First-principles data

compound  space group  case  functional  remark  result
CH3CH2CH3(ads) → CH3CH2CH2(ads) + H(ads) on NiSi(111) with mixed Ni/Si termination  -  -  harmonic transition-state theory on r²SCAN+rVV10//rev-vdW-DF2  the same calculation in rev-vdW-DF2 missed its lab check on barriers  log₁₀ of the forward rate constant kf (s⁻¹) at 200 °C 2.1; log₁₀ of the forward rate constant kf (s⁻¹) at 300 °C 3.8; log₁₀ of the forward rate constant kf (s⁻¹) at 400 °C 5.0; log10 of the reverse rate coefficient in s⁻¹ per surface site at 300 °C, for unit coverages of the reacting species -5.1; log10 of the reactive sticking probability at 300 °C -8.3
fluorinated (-111) surface of monoclinic HfO2 with 18.3 fluorine atoms per square nanometer  -  one impact of a neutral 25 eV Ar atom, incident along the normal, on a line that passes 1.14 Å from F 1.0 Å above the top and 1.30 Å from Hf 0.5 Å below the top, slab at 0 K, at the moment of the greatest force on the projectile  r²SCAN molecular dynamics  one trajectory, not a mean  F_net on the projectile 17.4 eV/Å; nearest-neighbour projectile–F separation dNN 1.73 Å; depth z of the projectile (z = 0 at the topmost host atom, z > 0 below) -1.93 Å; kinetic energy of the projectile 17.17 eV
gas-phase reaction ZrCl(OH)3 → ZrCl(OH)2 + OH  -  -  ωB97M(2)//PBE0-D3(BJ)  not checked against measurements  bond strength as the dissociation enthalpy at T = 298 K 521.4 kJ/mol
Ir(100) with one Ir atom 3.8 Å below the surface replaced by Si  -  -  RPBE on rescaled rev-vdW-DF2 geometries  the same calculation in rev-vdW-DF2 missed its lab check on pure metals; the real surface reconstructs, unlike this one  formation energy of substitutional Si on the Ir site (referenced to the elemental solids) -0.20 eV
the gas-phase dissociative electron attachment e⁻ + AlMe(tBu) → Al(tBu) + CH3⁻  -  -  PBE0-D3(BJ)//ωB97X-D3(BJ)  not checked against measurements  minimum energy thermochemically required for the reaction at 0 K 2.06 eV
bare RuAl(110)  -  B atom (in BCl2; bonded to 2 Cl, and to 2 Ru of the surface) of reacted BCl3 (split into BCl2 (on Ru) and Cl (on Al and Ru)), coverage 1.00 per nm²  RPBE ΔSCF on r²SCAN+rVV10 geometries  its lab check passed, but had no case like this; other products may be lower  B 1s binding energy (referenced to the Fermi level, calibrated to one measured line) 190.86 eV
the gas-phase reaction InH2(NHtBu) → InH2 + NHtBu  -  -  PBE0-D3(BJ)  -  length of the In-N bond to the dissociating ligand before dissociation 2.016 Å; sum of Wiberg-Mayer bond orders to the leaving ligand 1.04; relaxed force constant of the bond that breaks 294 N/m; net Bader charge on the leaving group in the reactant -0.53 e; electronic bond dissociation energy without fragment relaxation 304 kJ/mol
reaction Ru(acac)2(CO)2* → Ru(acac)(CO)2* + acac* on Ru(0001) precovered with 1.9 acac per nm²  -  1.59 nm² cell, acac: acetylacetonate  RPBE//rev-vdW-DF2  a lower path may have been missed; DFT didn't follow the whole path; the reactant is unbound in this method, so this means little  intrinsic activation energy of the surface step, from the adsorbed reactant 0.89 eV
vacant O site near the interface of the HfO2/SiO2 stack on the (110) face of Si  -  2.9 Å deep in amorphous HfO2 from its first interface with SiO2, interface 2, site bonded to 4 Hf  TASK  one site in one model; shallow levels aren't counted; the defect moves or rebonds away from this site; a lower structure may be missing  charge state stable for all Fermi levels in the Si band gap 2 e
diamond cubic Si  #227  calcium at an interstitial site, charge +2, atom: Si with 4 Si at 2.31 to 2.50 Å and 1 Ca at 2.58 Å, 2.6 Å from the defect  HSE06 ΔSCF on r²SCAN geometries  such values missed their lab check; one k-point can split like atoms by about 0.3 eV; the frozen core may make Si's shifts 10 to 20% too large  Si 2p core-level shift relative to the perfect crystal 1.01 eV
amorphous InGaZnO4 (cooled at 3 K/ps)  -  O atom (bonded to 2 In and 1 Zn; to 2 In and 2 Zn without the defect; 3.19 Å from the defect) at an O vacancy (charge +2; the missing O was bonded to 1 In, 1 Ga and 1 Zn; nearest metals Ga at 2.2 Å, In at 2.3 Å, Zn at 2.3 Å, Zn at 2.7 Å and Zn at 3.2 Å)  r²SCAN  such values missed their lab check; a learned potential made the glass  oxygen-17 quadrupolar coupling C_Q 4.33 MHz; quadrupolar asymmetry 0.58
methylated amorphous SiO2 (a model of SiOCH), with 2.8 Si-CH3 and 1.4 OH per nm², carrying the product of O-H* + Ru(EtCp)(dmpd) → O-Ru(EtCp)* + Hdmpd  -  reaction Ru(EtCp)* + H2 → RuH* + EtCpH, 1.45 nm² surface unit cell  rev-vdW-DF2//r²SCAN+rVV10  not checked against measurements; one patch of a glass that a learned potential made; the precursor's own reaction is doubtful; the slab may have a lower form  ΔE, separated reactants → separated products, annealed surface 3.27 eV